Computed values

intermediate of the gas-phase oxidative addition Ir(hfac)(CO) + CH4 → IrH(hfac)(CH3)(CO), singlet, with both the old and the new bonds; hfac: hexafluoroacetylacetonate by ωB97X-D3(BJ) -> molar entropy at 298 K and 1 bar referenced to the isolated reactants -131.1 J/(mol K), sum of Hirshfeld charges on the atoms of the first reactant -0.15 e
association complex formed by TiHCl3 and AlH3 in the gas phase before they exchange ligands to yield TiH2Cl2 and AlH2Cl, multiplicity = 1 by ωB97X-D3(BJ) -> molar entropy at 298 K and 1 bar referenced to the isolated reactants -164.7 J/(mol K), Ti–Al bond length (additional bond between the reactants) 2.48 Å, Mayer bond order of the extra titanium–aluminum bond connecting the two reactant fragments 0.65, Ti–H bond length (additional bond between the reactants) 1.93 Å, Mayer bond order of the extra titanium–hydrogen bond connecting the two reactant fragments 0.36, H–Al bond length (additional bond between the reactants) 1.66 Å